Simulation summary

| crystal | space group | case | functional | density of states within about 0.2 eV of the Fermi level [states/eV per atom] |
|---|---|---|---|---|
| (1 0 0) Hf3Ge2 surface | P4/mbm, No. 127 | 7.1 Å film | GGA-PBEsol | 1.074 |